PBE run on LaAuIn2 in Cmcm finished: crystal density = 9.30 g/cm³, decomposition energy (negative if stable) = 13 meV per atom, cohesive energy = 3.57 eV atom⁻¹, density of states at the Fermi energy = 0.48 per eV per atom
r2SCAN run on LaScNi2C4 (lanthanum scandium nickel carbide) in C2/m, #12 finished: crystal density = 5.94 g/cm³, decomposition energy (negative if stable) = 33 meV per atom, cohesive energy = 6.30 eV atom⁻¹, density of states at the Fermi energy = 0.42 per eV per atom
r2SCAN run on Pt3Ga intermetallic in P6_3/mmc, #194 finished: crystal density = 18.13 g/cm³, decomposition energy (negative if stable) = 105 meV per atom, cohesive energy = 5.34 eV atom⁻¹, density of states at the Fermi energy = 0.82 per eV per atom
r²SCAN+rVV10 run on BeCN2 in Pna2_1, #33 finished: crystal density = 3.33 g/cm³, cohesive energy = 5.83 eV atom⁻¹